DFT results

formula	case	theory	remark	energy of molecular adsorption, with negative values meaning bound [eV]
methylated amorphous SiO2 (a model of SiOCH), with 2.8 Si-CH3 and 1.4 OH per nm²	RuO4 adsorbed, 1.45 nm² cell	ωB97M-V//r2SCAN+rVV10	not checked against measurements; a lower, reacted state exists; one patch of a glass that a learned potential made; the slab may have a lower form	-0.58
a-Si3N4 slab terminated by NH2 (4.3 nm⁻²) and NH (4.3 nm⁻²)	bis(2,4-dimethylpentadienyl)ruthenium adsorbed on a full inhibitor layer of acetylacetone (enol) (bound by Hacac + NH2* → C5H7O2* + NH3; 3.4 per nm²), less one molecule per cell,, 1.16 nm² surface unit cell	HSE06-D3(BJ)//r2SCAN+rVV10	not checked against measurements; one patch of a glass that a learned potential made; the slab has a lower form	-0.81
amorphous Al2O3 with 7.2 OH per nm²	butylphosphonic acid adsorbed, 1.11 nm² cell	optB88-vdW//r2SCAN+rVV10	not checked against measurements; one patch of a glass that a learned potential made; the slab has a lower form	-2.61
clean tungsten (110) surface	tetrakis(dimethylamido)hafnium adsorbed on a full inhibitor layer of p-toluidine (bound by toluidine → C7H8N* + ½ H2; 2.0 per nm²), 1.48 nm² surface unit cell	rev-vdW-DF2//r2SCAN+rVV10	not checked against measurements	-0.83
bare Ru(0001)	isopropoxodimethylaluminium adsorbed on a full inhibitor layer of acetic acid (bound by AcOH → C2H3O2* + ½ H2; 7.6 per nm²), 1.57 nm² cell	optB88-vdW//r2SCAN+rVV10	not checked against measurements; the inhibitors move aside, over an unknown barrier	-1.04
clean TiN(100)	bis(tert-butylimido)bis(dimethylamido)molybdenum adsorbed on a full inhibitor layer of aniline (bound by aniline → C6H6N* + ½ H2; 4.5 per nm²), 1.78 nm² surface unit cell	r2SCAN+rVV10	not checked against measurements; its electronic state is in doubt	-0.71
a-HfO2 with an OH site density of 6.7 sites/nm²	MoCl5 adsorbed on a full inhibitor layer of acetic acid (bound by AcOH + OH* → C2H3O2* + H2O; 6.7 per nm²), less one molecule per cell,, 1.19 nm² surface unit cell	optB88-vdW//r2SCAN+rVV10	not checked against measurements; includes a rearrangement of the surface; one patch of a glass that a learned potential made	-1.48
a-TiO2 with an OH site density of 4.1 sites/nm²	MoO2Br2 adsorbed, 1.46 nm² surface unit cell	optB88-vdW//r2SCAN+rVV10	not checked against measurements; one patch of a glass that a learned potential made	-1.20
clean molybdenum (110) surface	MoO2Br2 adsorbed on a full inhibitor layer of acetic acid (bound by AcOH → C2H3O* + O* + ½ H2; 3.9 per nm²), 1.54 nm² surface unit cell	rev-vdW-DF2//r2SCAN+rVV10	not checked against measurements	-1.72
hydroxylated m-ZrO2(-111) with 4.5 bridging OH/nm²	H2 adsorbed on a full inhibitor layer of butanal (bound by butanal + H* → C4H9O*; 3.0 per nm²), 1.33 nm² surface unit cell	ωB97M-V//r2SCAN+rVV10	r2SCAN+rVV10 missed its lab check on layers' densities and losses; the reference surface relaxed to a lower form	-0.13